Computed values

Ba3Ti2O7 in Fmm2 was studied in DFT (r2SCAN), where its maximum directional lattice thermal conductivity at 300 K from the Boltzmann transport equation with r2SCAN equals 5.05 W/(m·K). normal spinel MgAl2O4 was studied in DFT (r2SCAN), where its maximum directional lattice thermal conductivity at 300 K from the Boltzmann transport equation with r2SCAN equals 35.73 W/(m·K). Within r²SCAN+rVV10, NaGeSbTe3 in P3m1 is found to have a maximum directional lattice thermal conductivity at 300 K from the Boltzmann transport equation with r2SCAN of 1.10 W/(m·K). CuBSeS in Cc was studied in DFT (r2SCAN), where its maximum directional lattice thermal conductivity at 300 K from the Boltzmann transport equation with r2SCAN equals 8.96 W/(m·K). ε-Lu2S3 was studied in DFT (r2SCAN), where its maximum directional lattice thermal conductivity at 300 K from the Boltzmann transport equation with r2SCAN equals 7.71 W/(m·K). Within r²SCAN+rVV10, AgAlP2Se6 in C2 is found to have a maximum directional lattice thermal conductivity at 300 K from the Boltzmann transport equation with r2SCAN of 1.06 W/(m·K). Within r²SCAN+rVV10, TlLaTe2 in R-3m is found to have a maximum directional lattice thermal conductivity at 300 K from the Boltzmann transport equation with r2SCAN of 1.25 W/(m·K). ZnBeSi2N4 in Pc (temperature: 300) was studied in DFT (r2SCAN), where its maximum directional lattice thermal conductivity at 300 K from the Boltzmann transport equation with r2SCAN equals 40.09 W/(m·K), its average LTC at 300 K excluding isotope scattering, from r2SCAN Boltzmann transport calculations equals 38.56 W/(m·K), its four-phonon contribution to the total scattering rate of heat-carrying phonons at 300 K (BTE, r2SCAN) equals 2.0 %, its phonon mean free path at which the normalized cumulative κL reaches 0.5 (BTE with r2SCAN, T = 300 K) equals 278.3 nm, its aa component of the lattice thermal conductivity tensor at 300 K (BTE with r2SCAN force constants) equals 34.45 W/(m·K) and its b-axis lattice thermal conductivity at 300 K from the Boltzmann transport equation with r2SCAN equals 36.39 W/(m·K). ilmenite-type ZnTiO3 was studied in DFT (r2SCAN), where its maximum directional lattice thermal conductivity at 300 K from the Boltzmann transport equation with r2SCAN equals 6.45 W/(m·K) and its relative increase in r²SCAN κ_lat at T = 300 K on removing phonon-isotope scattering equals 0.82 %. Within DFT (r2SCAN), ZnGa2GeN4 in I-42m is found to have a maximum directional lattice thermal conductivity at 300 K from the Boltzmann transport equation with r2SCAN of 88.61 W/(m·K). CeGaSbO6 in P312 was studied in DFT (r2SCAN), where its maximum directional lattice thermal conductivity at 300 K from the Boltzmann transport equation with r2SCAN equals 10.56 W/(m·K). Within r²SCAN+rVV10, Y2HfS5 in Pnma is found to have a maximum directional lattice thermal conductivity at 300 K from the Boltzmann transport equation with r2SCAN of 4.27 W/(m·K) and an increase in lattice thermal conductivity on isotopic purification at 300 K (dispersion-corrected r2SCAN) of 0.91 %. Within DFT (r2SCAN), Mg7SiN6 in Ibam is found to have a maximum directional lattice thermal conductivity at 300 K from the Boltzmann transport equation with r2SCAN of 9.26 W/(m·K). Within DFT (r2SCAN), Cu2ZrTe2Se in C2/m is found to have a maximum directional lattice thermal conductivity at 300 K from the Boltzmann transport equation with r2SCAN of 3.64 W/(m·K). ZnIn2SnP4 in I-42m was studied in r²SCAN+rVV10, where its maximum directional lattice thermal conductivity at 300 K from the Boltzmann transport equation with r2SCAN equals 39.81 W/(m·K). SrZn2As2 in P-3m1 was studied in r²SCAN+rVV10, where its maximum directional lattice thermal conductivity at 300 K from the Boltzmann transport equation with r2SCAN equals 6.57 W/(m·K).